Computed values

monoclinic ordered PtNiSi0.5Ge1.5 in Pm, monoclinic, point defect Ge_Ni[0] (next to 4 Ge, 4 Pt and 2 Si), 32-atom supercell by r2SCAN -> average outward relaxation of the first-neighbor shell around the defect 0.106 angstrom, maximum change in position of a host atom 0.409 angstrom
Al2AsSb in P3m1 by HSE06@PBE -> calculated band gap Eg 0.86 eV
monoclinic ordered Sb2Se0.5S2.5 in Cm, monoclinic, 2D form, number of layers: 3 by PBE+D3 (remark: doubtful) -> electron affinity χ 5.07 eV
CaBe2Ge2 in Cmme, Al substituting for Be (4-fold site), 1 in 12 by revPBE (remark: doubtful: it includes the strain energy of another functional's geometry) -> energy of substitution 0.00 eV
tetragonal HfSnSi2O8 in I-4m2, tetragonal, point defect Al_Si (site 1 of 2), 1 of 6 replaced by PBEsol -> lattice parameter a 6.547 angstrom, lattice parameter c 6.084 angstrom, average of the 4 shortest interatomic distances from the doping site 1.747 angstrom, change in average atomic volume 1.056 %
Pt5Ga3 in Cmmm, Zn substituting for Ga (next to 2 Ga and 10 Pt), 1 in 12 by r2SCAN -> lattice parameter a 7.456 angstrom, cell length b 8.063 angstrom, lattice parameter c 3.955 angstrom, average of the 12 shortest interatomic distances from the doping site 2.783 angstrom, change in average atomic volume -0.263 %
orthorhombic AlCu in Pmmn, orthorhombic, (001) slab, 10.3-Å-thick slab by PBE+D3(BJ) -> E_vac − EF 4.21 eV
monoclinic ZrTi3SO7 in Cm, monoclinic by PBEsol (remark: doubtful: the cell and its end members may not have kept one structure) -> enthalpy of mixing ΔH_mix from the Cm end members ZrTi3O8 and ZrTi3S8 105.6 meV per atom